DFT results

* cubic In3AlAs4 in #215, substitutional Zn on the Al site (Zn_Al), ordered alloy: DD-RSH-CAM (remark: this method missed its lab check) most positive stable charge state 0.00 e, lowest stable charge state -1 e
* 2H-MoS2 in #194, substitutional Re on the Mo site (Re_Mo): r2SCAN+rVV10 with HSE06 band edges most positive stable charge state 1 e
* cubic AlP, substitutional F on the P site (F_P): r2SCAN with HSE06 band edges (remark: a further charge may be stable) most positive stable charge state 2 e, lowest stable charge state 0.00 e
* zinc-blende BP in F-43m, Sb on B's site: r2SCAN with HSE06 band edges (remark: a further charge may be stable) most positive stable charge state 2 e, lowest stable charge state 0.00 e
* wurtzite CdSe in #186, Na in an interstitial position (Na_i): r2SCAN+rVV10 with HSE06 band edges (remark: a lower state may be missing) most positive stable charge state 1 e, lowest stable charge state 0.00 e
* HfZrO4 in P21, Mg on Hf's site, an ordered alloy: r2SCAN with HSE06 band edges (remark: the carriers may be the host's own; a charge may not be stable) most positive stable charge state 2 e
* cubic BN in #216, Li in an interstitial position (Li_i): HSE06 (remark: a lower state may be missing; this method missed its lab check) most positive stable charge state 1 e, lowest stable charge state 0.00 e
* cristobalite-like GeSe2 in #122, H in an interstitial position (H_i): r2SCAN+rVV10 with HSE06 band edges (remark: not checked against measurements) most positive stable charge state 1 e, lowest stable charge state -1 e
* GaP, substitutional vanadium on the Ga site: HSE06 (remark: this method missed its lab check) most positive stable charge state 0.00 e, lowest stable charge state -1 e
* monoclinic YAl3N4 in #8, substitutional Ta on the Y site (Ta_Y), ordered alloy: DD-RSH-CAM most positive stable charge state 2 e, lowest stable charge state 0.00 e
* Y3Al5O12 garnet, Ta in an interstitial position (Ta_i): r2SCAN with HSE06 band edges (remark: a lower state may be missing; a further charge may be stable) most positive stable charge state 5 e, lowest stable charge state -1 e
* β-Ga2O3 in C2/m, interstitial Mo: r2SCAN with HSE06 band edges (remark: a lower state may be missing; a further charge may be stable) most positive stable charge state 6 e, lowest stable charge state 1 e
* tetragonal HfSiO4 in #141, substitutional Ge on the Si site (Ge_Si): r2SCAN with HSE06 band edges most positive stable charge state 0.00 e, lowest stable charge state -2 e
* rhombohedral LiNbO3 in #161, substitutional Cl on the O site (Cl_O): DD-RSH-CAM (remark: a further charge may be stable; this method missed its lab check) most positive stable charge state 1 e, lowest stable charge state 0.00 e
* zinc-blende CdS, substitutional Ag on the Cd site (Ag_Cd): DD-RSH-CAM (remark: a charge may not be stable; a lower state may be missing; a further charge may be stable; this method missed its lab check) most positive stable charge state 1 e, lowest stable charge state -1 e
* monoclinic BiSbTe3 in #10, substitutional Ta on the Bi site (Ta_Bi), ordered alloy: HSE06 (remark: a further charge may be stable; this method missed its lab check) most positive stable charge state 2 e, lowest stable charge state 0.00 e
* tausonite (SrTiO3), substitutional Zn on the Ti site (Zn_Ti): HSE06 (remark: a charge may not be stable) most positive stable charge state 2 e
* tetragonal perovskite BaTiO3, B in an interstitial position (B_i): r2SCAN with HSE06 band edges (remark: the perfect host is probably unstable at 0 K; a lower state may be missing) most positive stable charge state 3 e, lowest stable charge state 0.00 e
* orthorhombic ZrO2 in #29, substitutional Re on the Zr site (Re_Zr): r2SCAN with HSE06 band edges most positive stable charge state 3 e, lowest stable charge state -3 e
* orthorhombic HfO2 in #29, Ti in an interstitial position (Ti_i): DD-RSH-CAM (remark: a lower state may be missing; this method missed its lab check) most positive stable charge state 4 e, lowest stable charge state -2 e
* B-Ta2O5 in C2/c, Si on O's site, on the 4e site with 2 Ta neighbours at a mean 1.91 Å: HSE06 (remark: a lower state may be missing; a further charge may be stable) most positive stable charge state 6 e
* InAs, substitutional Cu on the In site (Cu_In): HSE06 (remark: a further charge may be stable; this method missed its lab check) most positive stable charge state 0.00 e, lowest stable charge state -1 e
* anatase TiO2 in I41/amd, Nb on Ti's site: HSE06 (remark: a further charge may be stable; this method missed its lab check) most positive stable charge state 1 e, lowest stable charge state 0.00 e
* zinc-blende GaSb in F-43m, interstitial P: DD-RSH-CAM (remark: a lower state may be missing; this method missed its lab check) most positive stable charge state 1 e, lowest stable charge state -1 e